At the harmonic transition-state theory on rev-vdW-DF2 level, the reaction Ir(cyclo[CCH2CH2CHCHCH2CH2CH])(EtCp)* → Ir(EtCp)* + cyclo[CCH2CH2CHCHCH2CH2CH]* on Ir(211) (remark: this method missed its lab check on barriers; an adsorbate's ring lies on the surface, and has nearly left its metal; the saddle has no imaginary mode on a rigid slab) shows a log10 k_f(200 °C) in s⁻¹ of 10.6, a log10 k_f(300 °C) in s⁻¹ of 11.0, a log10 k_f(400 °C) in s⁻¹ of 11.3 and a log10 of the site-normalized backward rate constant in s⁻¹ at unit coverages, 300 °C of 6.9.